Simulation summary

## bare IrO2(110), etch step Cl2(g) → 2 Cl (each on 1 Ir) (Cl2 breaking its Cl-Cl bond), 1.20 nm² cell
rev-vdW-DF2//r2SCAN+rVV10 results
remark: not checked against measurements; its electronic state is in doubt; the saddle may be that of another motion
E_b,rev: 2.38 eV

## an N dangling bond (backed by two Si) near the interface of Si3N4 on Si(001), 3.0 Å into the amorphous Si3N4 from interface 1, total charge 0, reaction: N• + H2 → N-H + H
r²SCAN results
remark: one path at one site in one model; the released atom ends up bonded, not free; an end point may not be fully relaxed; not checked against measurements
E_TS − E_FS: 1.07 eV

## Si dangling bond back-bonded to two Si and one O near the SiO2/Si(001) interface, 1.2 Å into the Si from interface 1, total charge +1, reaction: Si-H → bare Si + H in a nearby bond
r²SCAN results
remark: one path at one site in one model; the same calculation in HSE06 missed its lab check
E_TS − E_FS: 0.44 eV

## regular In–O bond near the interface between amorphous InGaZnO4 and amorphous Al2O3 on top of it, 2.0 Å into the amorphous InGaZnO4 from interface 1, total charge 0, reaction: In-O + NH3 → In-NH2 + H-O
HSE06 results
remark: one path at one site in one model; the bonds that change differ from those named; an end point may not be fully relaxed; more than one step, with one saddle converged; the path dips below its end; not checked against measurements
E_TS − E_FS: 0.55 eV

## otherwise H-covered Si(001)-2×1 with unrebonded SB steps, reaction CH3* + H* → CH4(g) (recombinative desorption) at two neighbouring atoms of a step's edge (Si-CH3 and Ge-H), 4.73 nm² cell
rev-vdW-DF2//r2SCAN+rVV10 results
remark: r2SCAN+rVV10 missed its lab check on barriers; a spin crossing wasn't calculated; a state with two lone dangling bonds may have a lower, spin-polarized form; its electronic state is in doubt
activation energy of the reverse reaction starting from the adsorbed products: 0.99 eV

## V_O defect in the interface region of a-HfO2 on a-In3GaZn2O8, 0.5 Å into the amorphous In3GaZn2O8 from interface 2, total charge +1, reaction: H in the O vacancy → the vacancy + H on a nearby anion
r²SCAN results
remark: one path at one site in one model; may include a change elsewhere in the stack; the products have a lower arrangement; not checked against measurements
E_TS − E_FS: 0.33 eV
reaction energy, ΔE: 1.06 eV

## an O vacancy near the interface of amorphous Al2O3 on amorphous InGaZn4O7, 2.6 Å into the amorphous InGaZn4O7 from interface 2, total charge 0, reaction: the O vacancy + H2 → 2 H on its cations
r²SCAN results
remark: one path at one site in one model; not checked against measurements
E_TS − E_FS: 1.20 eV

## hydrogen-terminated silicon (111) with one Si-H bond per top-layer atom, etch step (*Si)3SiH + I(g) → (*Si)3Si• + HI(g) (I• taking H), 1.15 nm² cell
HSE06-D3(BJ)//r2SCAN+rVV10 with a CCSD(T) cluster correction results
remark: this method missed its lab check on barriers; semilocal DFT tends to lower or remove radicals' barriers; the product is barely a minimum; the saddle may be that of another motion
reverse barrier height measured from the adsorbed product state: 0.02 eV

## clean Rh(111), reaction AlHMe2 → AlMe2* + H* (dissociative adsorption), 0.99 nm² cell
rev-vdW-DF2//r2SCAN+rVV10 results
remark: r2SCAN+rVV10 missed its lab check on barriers; a higher saddle may lie on the way; its electronic state is in doubt; other bonds change too; r2SCAN+rVV10's magnetism here may be an artefact; the saddle covers only a later part of the step
energy barrier of the reverse step: 0.10 eV

## undercoordinated Si atom with three C neighbours near the interface of 4H-SiC/SiO2 on the polar faces of the 4H-SiC, 0.8 Å into the 4H-SiC from interface 1, the Si face, (0001), of 4H-SiC against SiO2, total charge 0, reaction: Si-Cl + H2O → Si-OH + HCl
RPBE results
remark: one path at one site in one model; an end point may not be fully relaxed; the path dips below its end; not checked against measurements
E_TS − E_FS: 1.71 eV
reaction energy, ΔE: -0.14 eV

## amorphous SiO2 with 4.1 OH/nm², reaction O-H* + O-AlCl2* → (O)2AlCl* + HCl (later ligand exchange; following O-H* + AlCl3 → O-AlCl2* + HCl; the grafted Al is bonded to one O and one OH of the surface), 1.45 nm² cell
ωB97M-V//r2SCAN+rVV10 with a CCSD(T) cluster correction results
remark: r2SCAN+rVV10 missed its lab check on barriers; one patch of a glass that a learned potential made; other bonds change too
activation energy of the reverse reaction starting from the adsorbed products: 0.27 eV
ΔE‡_overall, largest rise from any state to a subsequent one, desorption step included: 1.78 eV

## regular In–O bond near the interface between amorphous In3GaZn2O8 and amorphous Al2O3 on top of it, 1.7 Å into the amorphous In3GaZn2O8 from interface 1, total charge 0, reaction: In-O + H2 → In-H + H-O
RPBE results
remark: one path at one site in one model; may include a change elsewhere in the stack; the end is hardly a minimum; no saddle lies above both ends; not checked against measurements
E_TS − E_FS: 0.00 eV